Simulation summary

1. amorphous Ga-Zn oxide (Ga:Zn = 1:2), Zn atom (bonded to 4 O; 3.56 Å from the defect) at an O vacancy (charge +2; the missing O was bonded to 1 Ga and 3 Zn; nearest metals Ga at 1.8 Å, Zn at 2.2 Å, Zn at 2.3 Å, Zn at 2.3 Å and Zn at 3.1 Å): HSE06 on r2SCAN geometries (remark: such values missed their lab check; a learned potential made the glass) QCC C_Q for Zn-67 39.0 MHz
2. amorphous In-Ga-Zn-O (In:Ga:Zn = 2:1:3), Zn atom (bonded to 4 O; 2.78 Å from the defect) at an O vacancy holding two H (charge +2; as one H on metal and a hydroxyl; the missing O was bonded to 3 In and 1 Zn; nearest metals In at 2.1 Å, In at 2.1 Å, Zn at 2.5 Å, In at 2.6 Å and Zn at 3.2 Å): HSE06 on r2SCAN geometries (remark: such values missed their lab check; a learned potential made the glass) QCC C_Q for Zn-67 -21.6 MHz
3. amorphous In-Ga-Zn-O (In:Ga:Zn = 1:1:4), Zn atom (bonded to 4 O; 3.68 Å from the defect) at interstitial H (charge -1; as H on metal; nearest metals Zn at 1.6 Å, Zn at 1.8 Å, Zn at 2.7 Å, Zn at 3.0 Å and Ga at 3.1 Å): LAK on r2SCAN geometries (remark: such values missed their lab check; a learned potential made the glass; usually not the lowest form at this charge; the sign means little, as η is near 1) QCC C_Q for Zn-67 18.9 MHz
4. amorphous Ga-Zn oxide (Ga:Zn = 2:1), Zn atom (bonded to 4 O; 2.49 Å from the defect) at an O vacancy holding two H (charge 0; as two H on metals; the missing O was bonded to 2 Ga and 1 Zn; nearest metals Ga at 1.7 Å, Ga at 1.9 Å, Zn at 2.0 Å, Zn at 3.0 Å and Ga at 3.1 Å): LAK on r2SCAN geometries (remark: such values missed their lab check; a learned potential made the glass) QCC C_Q for Zn-67 27.9 MHz
5. amorphous In-Zn oxide (In:Zn = 1:5), Zn atom (bonded to 4 O; 2.64 Å from the defect) at an O vacancy (charge +2; the missing O was bonded to 2 In and 2 Zn; nearest metals In at 2.4 Å, In at 2.5 Å, Zn at 2.6 Å, Zn at 2.6 Å and Zn at 3.4 Å): HSE06 on r2SCAN geometries (remark: such values missed their lab check; a learned potential made the glass; the sign means little, as η is near 1) QCC C_Q for Zn-67 26.2 MHz
6. gallium zinc oxide (amorphous, 1 Ga per 5 Zn), Zn atom (bonded to 4 O; 3.86 Å from the defect) at an O vacancy holding one H (charge +1; as H on metal; the missing O was bonded to 4 Zn; nearest metals Zn at 1.6 Å, Zn at 2.0 Å, Zn at 2.1 Å, Zn at 2.9 Å and Zn at 3.5 Å): DFT (r2SCAN) (remark: such values missed their lab check; a learned potential made the glass) QCC C_Q for Zn-67 20.1 MHz, η<sub>Q</sub> 0.14
7. amorphous In-Ga-Zn-O (In:Ga:Zn = 1:3:6), Zn atom (bonded to 4 O; 2.42 Å from the defect) at interstitial H (charge -1; as a hydroxyl; nearest metals Zn at 2.4 Å, Ga at 2.4 Å, Ga at 2.6 Å, Ga at 2.8 Å and Zn at 3.1 Å): LAK on r2SCAN geometries (remark: such values missed their lab check; a learned potential made the glass; metals trap two of the electrons, and in HSE06 such forms are almost never as stable as charge +1; the sign means little, as η is near 1) QCC C_Q for Zn-67 19.4 MHz
8. indium zinc oxide (amorphous, 1 In per 2 Zn), Zn atom (bonded to 5 O; 3.51 Å from the defect) at interstitial H (charge -1; as H on metal; nearest metals Zn at 1.6 Å, In at 1.8 Å, Zn at 2.3 Å, Zn at 3.3 Å and In at 3.4 Å): LAK on r2SCAN geometries (remark: such values missed their lab check; a learned potential made the glass; usually not the lowest form at this charge) QCC C_Q for Zn-67 -18.4 MHz
9. gallium zinc oxide (amorphous, 5 Ga per 1 Zn), Zn atom (bonded to 4 O; 3.07 Å from the defect) at interstitial H (charge -1; as H on metal; nearest metals Ga at 1.6 Å, Zn at 2.0 Å, Ga at 3.1 Å, Zn at 3.1 Å and Zn at 3.2 Å): LAK on r2SCAN geometries (remark: such values missed their lab check; a learned potential made the glass; usually not the lowest form at this charge; includes a lasting rearrangement of the glass) QCC C_Q for Zn-67 24.5 MHz
10. indium zinc oxide (amorphous, 2 In per 1 Zn), Zn atom (bonded to 5 O and 1 H; to 5 O without the defect; 2.25 Å from the defect) at interstitial H (charge -1; as H on metal; nearest metals Zn at 1.6 Å, Zn at 2.2 Å, Zn at 2.7 Å, In at 2.8 Å and Zn at 3.0 Å): HSE06 on r2SCAN geometries (remark: such values missed their lab check; a learned potential made the glass; usually not the lowest form at this charge; includes a lasting rearrangement of the glass; the sign means little, as η is near 1) QCC C_Q for Zn-67 -14.5 MHz
11. amorphous In-Ga-Zn-O (In:Ga:Zn = 5:1:6), Zn atom (bonded to 3 O and 1 H; to 4 O without the defect; 1.65 Å from the defect) at an O vacancy holding one H (charge -1; as H on metal; the missing O was bonded to 1 In and 2 Zn; nearest metals Zn at 1.9 Å, Zn at 2.0 Å, In at 2.4 Å, In at 2.7 Å and Zn at 2.8 Å): LAK on r2SCAN geometries (remark: such values missed their lab check; a learned potential made the glass; metals trap two of the electrons, and in HSE06 such forms are almost never as stable as charge +1) QCC C_Q for Zn-67 -11.1 MHz
12. amorphous In-Ga-Zn-O (In:Ga:Zn = 3:1:1), Zn atom (bonded to 4 O; to 5 O without the defect; 2.99 Å from the defect) at an O vacancy holding one H (charge -1; as H on metal; the missing O was bonded to 2 In and 2 Zn; nearest metals Zn at 1.9 Å, In at 2.2 Å, In at 2.3 Å, Zn at 2.3 Å and Zn at 3.0 Å): LAK on r2SCAN geometries (remark: such values missed their lab check; a learned potential made the glass; it may ionize in a larger cell; metals trap two of the electrons, and in HSE06 such forms are almost never as stable as charge +1) QCC C_Q for Zn-67 -18.4 MHz
13. amorphous Ga-Zn oxide (Ga:Zn = 1:1), Zn atom (bonded to 4 O at 1.92 to 1.98 Å), defect-free, quenched sample 8: DFT (r2SCAN) (remark: such values missed their lab check; a learned potential made the glass) QCC C_Q for Zn-67 13.9 MHz, η<sub>Q</sub> 0.52
14. amorphous In-Ga-Zn-O (In:Ga:Zn = 1:4:1), Zn atom (bonded to 4 O at 1.92 to 2.07 Å), defect-free, quenched sample 6: DFT (r2SCAN) (remark: such values missed their lab check; a learned potential made the glass) QCC C_Q for Zn-67 -20.7 MHz, η<sub>Q</sub> 0.80
15. indium zinc oxide (amorphous, 1 In per 1 Zn), Zn atom (bonded to 3 O; to 4 O without the defect; 2.25 Å from the defect) at an O vacancy holding one H (charge -1; as H on metal; the missing O was bonded to 1 In and 3 Zn; nearest metals Zn at 2.2 Å, Zn at 2.2 Å, Zn at 2.2 Å, In at 2.3 Å and Zn at 2.7 Å): LAK on r2SCAN geometries (remark: such values missed their lab check; a learned potential made the glass; it may ionize in a larger cell; metals trap two of the electrons, and in HSE06 such forms are almost never as stable as charge +1) QCC C_Q for Zn-67 21.7 MHz